* monoclinic BaSeF in C2/m, (101̄) face, terminated by Ba over Se, from the bulk band edges: r2SCAN+rVV10 electron affinity 2.07 eV
* trigonal Ca₂VO₃ in P3̄m1, (101̄2) face, terminated by Ca₂VO₃ over Ca₂VO₃, from the bulk band edges: r2SCAN+U electron affinity -0.29 eV
* monoclinic CuBS₂ in P2₁, (101̄) face, terminated by B over S, from the bulk band edges: HSE electron affinity 4.38 eV
* triclinic NbSbF₁₀ in P1̄, (001) face, terminated by F over F and F, from the bulk band edges: r2SCAN+rVV10 electron affinity 5.23 eV
* orthorhombic Sr₄AlTaO₈ in Cmmm, (111) face, terminated by half a layer of O over 2 Sr, from the bulk band edges: r²SCAN electron affinity 0.27 eV
* orthorhombic RbBaTaS₄ in Pnma, (100) face, terminated by Rb over 2 S, S, Ta and BaS, from the bulk band edges: HSE electron affinity 2.56 eV
* monoclinic Ba₂CrO₄ in P2₁/c, (001) face, terminated by Ba over O, pattern: 1 of 2 that end so, from the bulk band edges: r2SCAN+U electron affinity 0.43 eV
* tetragonal Sr₂MnTeO₆ in I4/m, (001) face, terminated by half a layer of Sr over O, from the bulk band edges: r2SCAN+U electron affinity 1.45 eV
* monoclinic NaSrBO₃ in P2₁/c, (001) face, terminated by Na over O, from the bulk band edges: HSE electron affinity -0.54 eV
* orthorhombic Te₂SO₇ in Pmn2₁, (100) face, terminated by O over Te, from the bulk band edges: r2SCAN+rVV10 electron affinity 3.05 eV
* orthorhombic Y₃VO₇ in C222₁, (001) face, terminated by Y over 3 O, from the bulk band edges: r²SCAN electron affinity 2.33 eV
* monoclinic C₂H₆CdO₆ in P2₁/c, (100) face, terminated by H over O and H, from the bulk band edges: r2SCAN+rVV10 electron affinity 1.43 eV
* monoclinic ordered Cd₀.₅Zn₀.₅Te₀.₅Se₀.₅ in Cc, (010) face, terminated by ZnSe over CdTe, from the bulk band edges: HSE electron affinity 4.13 eV
* orthorhombic BaIn₂Se₄ in Fddd, (011) face, terminated by Se over 3 Se, from the bulk band edges: HSE electron affinity 3.74 eV
* PdTe2O5 in C2/c, (100) surface, ending in Te over 2 O, from the bulk band edges: HSE electron affinity 3.20 eV
* monoclinic C₄H₁₄CdCl₄N₂ in P2₁/c, (011) face, terminated by HCl over H, from the bulk band edges: r2SCAN+rVV10 electron affinity 2.51 eV